HSE06 predicts that O at the S position (site 4 of 7) in In8SeS7 [Pm] (site fraction 1/14) has a substitutional energy of -0.9 eV.

r²SCAN gives Si at the Al position in MAX-phase Ti2AlN (site fraction 1/8) a substitutional energy of -0.1 eV.

r2SCAN+SOC predicts that Nb at the Hf position in HfTiGe [P4/nmm] (site fraction 1/8) has a substitutional energy of 0.5 eV.

GGA-PBEsol gives Bi at the Fe position (13-fold site) in ε-Fe5Al8 (site fraction 1/10) a substitutional energy of 3.1 eV.

HSE06 predicts that Sr at the La position in monoclinic LaNbO4 (site fraction 1/4) (remark: doubtful: it includes the strain energy of another functional's geometry) has a substitutional energy of 5.1 eV.

r2SCAN+D3(BJ) gives Ga at the Hf position in HfS3 [P21/m] (site fraction 1/8) a substitutional energy of 5.2 eV.

GGA-PBEsol gives Cd substituting for In (next to 4 As) in In4AlN2As3 [Cm] (1 in 12) a substitutional energy of 0.4 eV.

r2SCAN+rVV10 predicts that Co at the Zn position (site 2 of 3) in Y2AgZn4Al3 [C222] (site fraction 1/12) (remark: doubtful) has a substitutional energy of 0.5 eV.

HSE06 gives In at the Sn position in CaLa2CSn [P2/m] (site fraction 1/6) (remark: doubtful: it includes the strain energy of another functional's geometry) a substitutional energy of 1.2 eV.

r²SCAN gives Ir substituting for Pd in CsPdF6 [R-3m] (1 in 8) a substitutional energy of -4.4 eV.

PET-OMAD-S (machine-learned potential) predicts that Pt at the Cu position in Sc2CuSi3 [Fmmm] (site fraction 1/6) has a substitutional energy of -1.3 eV.

LDA gives P at the S position in Mg4STe3 [Pmm2] (site fraction 1/4) (remark: doubtful: it includes the strain energy of another functional's geometry) a substitutional energy of 3.1 eV.

r2SCAN+rVV10 predicts that Pb at the Ga position in D03 Fe3Ga (site fraction 1/8) has a substitutional energy of 2.2 eV.

HSE06 gives Br at the S position in Sc4As2SeS [P2/m] (site fraction 1/4) (remark: doubtful: it includes the strain energy of another functional's geometry) a substitutional energy of 2.0 eV.

GGA-PBEsol gives In at the Pd position (site 1 of 5) in NbPd14Zn [P4/mmm] (site fraction 1/28) a substitutional energy of -1.8 eV.

LDA predicts that Pb at the Li position (site 2 of 3) in Li3NbO4 [P2/c] (site fraction 1/12) (remark: doubtful: it includes the strain energy of another functional's geometry) has a substitutional energy of 6.3 eV.

WC gives Si at the Ga position (site 1 of 3) in Ca3Ga5 [P21/m] (site fraction 1/20) (remark: doubtful: it includes the strain energy of another functional's geometry) a substitutional energy of 0.0 eV.

LDA predicts that In at the Hg position in MgHg2S3 [Imm2] (site fraction 1/10) has a substitutional energy of -0.1 eV.

TM predicts that Zr at the Ti position in TiRhCuSn [F-43m] (site fraction 1/8) (remark: doubtful: it includes the strain energy of another functional's geometry) has a substitutional energy of -0.3 eV.

r²SCAN predicts that Nb at the vanadium position in wolframite-type InVO4 (site fraction 1/4) (remark: doubtful) has a substitutional energy of -1.6 eV.

GGA-PBEsol gives Sn at the Ta position in cubic Laves phase TaCr2 (site fraction 1/8) a substitutional energy of 0.6 eV.

HSE06 gives S at the C position in Al4CO4 [Cmc21] (site fraction 1/4) a substitutional energy of 3.0 eV.

PET-OMat-S (machine-learned potential) predicts that Cd at the Cu position in CaCu2O4 [Pmna] (site fraction 1/8) has a substitutional energy of 0.7 eV.

PET-MAD-S 1.6 (machine-learned potential) gives Ga at the Al position (7-fold site) in SrCu2Al3 [Cmcm] (site fraction 1/12) a substitutional energy of -0.1 eV.

HSE06 gives Ge at the As position in InAl2P2As [P63mc] (site fraction 1/8) (remark: doubtful: it includes the strain energy of another functional's geometry) a substitutional energy of 1.6 eV.

GGA-PBEsol predicts that W at the Cu position in wurtzite-stannite MgCu2SiS4 (site fraction 1/8) has a substitutional energy of 4.7 eV.

GGA-PBEsol predicts that Bi substituting for Sc in ScTe [P63/mmc] (1 in 16) has a substitutional energy of 3.6 eV.

r2SCAN+rVV10 gives As at the Bi position in Mg3Rh3Bi [R-3m] (site fraction 1/4) (remark: doubtful: it includes the strain energy of another functional's geometry) a substitutional energy of -0.8 eV.

PET-MAD-S 1.6 (machine-learned potential) predicts that Sb at the S position (site 1 of 3) in Ge2SSe [P3m1] (site fraction 1/12) (remark: doubtful: it relaxed to a cell whose proportions differ from the given one's by over 8%) has a substitutional energy of 1.1 eV.

HSE06 predicts that Pt at the Ag position in monoclinic Ag2CO3 (site fraction 1/12) (remark: doubtful: it includes the strain energy of another functional's geometry) has a substitutional energy of 1.2 eV.

optB86b-vdW gives B at the C position (site 1 of 4) in Ge11SiC4 [Pm] (site fraction 1/8) (remark: doubtful: it includes the strain energy of another functional's geometry) a substitutional energy of -1.3 eV.

GGA-PBEsol predicts that Hg substituting for Ga in Ag2GaBSe4 [I-4] (1 in 4) has a substitutional energy of 1.6 eV.